DFT results

At the hybrid DFT (HSE06) level, MnGa4O8 (C2/m) shows a max abs(m) in Mn atomic spheres of 2.63 Bohr magnetons.
At the DFT (r2SCAN) level, Ba4NiGa3 (Pmm2) shows an average volume per atom of 33.0 Å3/atom.
According to hybrid DFT (HSE06), C4H10N14O3 (P-1) has a theoretical minimum direct band gap of 3.56 eV and a theoretical band-gap energy (incl. SOC) of 3.47 eV.
At the r2SCAN shifted to the HSE06 gap level, CaCuCmO3Cl (P4/nmm) shows a long-wavelength limit of the optical refractive index n∞ of 2.14, an electronic part of the relative permittivity (εel) of 4.58, an index of refraction at 589 nm of 2.25, a double refraction at long wavelengths of 0.302, a Δn(589 nm) of 0.414 and a photon energy hν at the 1 per micron onset of direct absorption of 3.24 eV.
According to DFT (r2SCAN), La2Rh4PdSb3 (P-4m2) has a Pd 4d orbital occupancy per atom of 9.3, an occupied Pd 4d band centre relative to EF of -2.72 eV, a Sb 5s orbital occupancy per atom of 1.5, an occupied Sb 5s band centre relative to EF of -10.24 eV, a Sb 5p orbital occupancy per atom of 3.3 and an occupied Sb 5p band centre relative to EF of -3.86 eV.
According to hybrid DFT (HSE06), MgZn3(CO3)4 (R-3) has a theoretical band gap of 5.98 eV.
According to DFT (r2SCAN), Sr2MnPt3Ga4 (P-4m2) has a ΔHf of -0.79 eV atom⁻¹.
At the DFT (r2SCAN) level, YAl3 (P63/mmc) shows an Y 4d orbital occupancy per atom of 2.6, an occupied Y 4d band centre relative to EF of -2.39 eV, an Al 3p orbital occupancy per atom of 2.0 and an occupied Al 3p band centre relative to EF of -3.25 eV.
At the DFT (r2SCAN) level, Li2CdZnP2 (R3m) shows a valence-band separation Ev1 − Ev2 of 0.00 eV.
According to DFT (r2SCAN), NaBeN (Cmce) has an EFG tensor eigenvalue Vzz for Na of -0.28 ×10²¹ V/m², an EFG asymmetry parameter η at the Na site of 0.17, a Na quadrupolar coupling constant CQ (absolute value) of 0.706 MHz, a highest zero-field quadrupole resonance frequency of the Na nuclei of 0.354 MHz, an EFG tensor eigenvalue Vzz for Be of 1.25 ×10²¹ V/m² and an EFG asymmetry parameter η at the Be site of 0.15.
At the r2SCAN with spin–orbit coupling level, Pb2YTaO6 (C2/m) shows a valence-band spin splitting of 0.00 meV, a k-linear spin-splitting coefficient of the valence band of 0.00 eV Å, a SOC-induced conduction-band spin splitting of 0.00 meV and a spin-splitting coefficient αCB of 0.00 eV Å.
According to hybrid DFT (HSE06), Bi2MnTiO6 (R3) has a theoretical band gap of 3.19 eV.
At the DFT (r2SCAN) level, MnFe4 (I4/m) shows a total magnetic moment per atom of 2.85 μB per atom.
According to DFT (r2SCAN), Ca2MnPt3Ga4 (P-4m2) has a Fermi-level DOS projected onto Ca 3d orbitals (per eV per Ca atom) of 0.36, a Fermi-level DOS projected onto Mn 3d orbitals (per eV per Mn atom) of 0.56, a Fermi-level DOS projected onto Pt 5d orbitals (per eV per Pt atom) of 0.26, a Fermi-level DOS projected onto Ga 4s orbitals (per eV per Ga atom) of 0.049 and a Fermi-level DOS projected onto Ga 4p orbitals (per eV per Ga atom) of 0.51.
At the DFT (r2SCAN) level, Ca2RuSi2 (C2/m) shows a minimum ruthenium–silicon bond distance d_min of 2.36 Å and a minimum calcium–silicon bond distance d_min of 2.93 Å.
According to r2SCAN+rVV10 shifted to the HSE06 gap, BaCr2Se4 (Pmmn) has a theoretical absorption threshold measured from the band-gap energy of 0.22 eV, a photon energy hν at the 10 per micron onset of direct absorption of 2.20 eV, a coefficient of direct absorption for 589 nm light of 6.6 per μm and an ideal PCE at 0.5 μm absorber thickness (direct transitions only) of 21.9 %.